Computed values

Compound & Space group & Method & Volume per atom [Å^3/atom] \\
\hline
CaAsO$_2$Cl & P2$_1$/m, no. 11 & r2SCAN & 17.9 \\
LiCaN & P42/mmc & r2SCAN+rVV10 & 15.3 \\